First-principles data

DFT (PBEsol) predicts that MgCd₂S₂Se (P3m1, trigonal) (ε_biax = -0.8% in the (112̄0) plane) has a lowest optical phonon frequency at Γ (imaginary shown as negative) of 33.10 cm-1.

MACE-MPA-0+D3(BJ) (machine-learned potential) predicts that Ag2HgSiTe4 (I-42m) has a lowest optical phonon frequency at Γ (imaginary shown as negative) of 23.85 cm-1.

DFT (r2SCAN) predicts that YbPd₂Pb₂ (I4/mmm, tetragonal) has a lowest optical phonon frequency at Γ (imaginary shown as negative) of -60.34 cm-1.

MACE-MPA-0+D3(BJ) (machine-learned potential) predicts that InSbSe2Te (R3m) (-2% biaxial strain in the (0001) plane) has a lowest optical phonon frequency at Γ (imaginary shown as negative) of 45.11 cm-1.

DFT-LDA gives ZrSe (P6₃/mmc, hexagonal) (lattice parameters set to ZrTe values) a lowest optical phonon frequency at Γ (imaginary shown as negative) of 117.0 cm-1.

DFT (PBE) predicts that CdZnTe₂ (R3m, rhombohedral) (ε_biax = -1.2% in the (0001) plane) has a lowest optical phonon frequency at Γ (imaginary shown as negative) of 33.50 cm-1.

DFT (r2SCAN) gives SnSi₇ (P4̄3m, cubic) (ε_biax = +1% in the (001) plane) a lowest optical phonon frequency at Γ (imaginary shown as negative) of 107.8 cm-1.

EAM (force field) gives FeCoPtNi (Pmmm, orthorhombic) a lowest optical phonon frequency at Γ (imaginary shown as negative) of 146.7 cm-1.